formula, system, functional, remark, harmonic vibrational frequency [cm⁻¹], harmonic frequency of the deuterated isotopologue (D replacing H) [cm⁻¹]
Si(100)-(2×1) surface made up of H–Si–Si–OH dimers with all OH groups on one side of the row, "band of the rock of CH3 bonded to C (mixed with the skeletal bend at N bonded to two C and Hf; skeletal bend at Hf bonded to three N and O; the 3rd highest in wavenumber of 3 such; one mode per cell) at the reacting site after the step O-H* + Hf(NEtMe)4 → O-Hf(NEtMe)3* + HNEtMe, 1.2 nm² cell", r2SCAN+rVV10, the product may have lower forms, 449, 400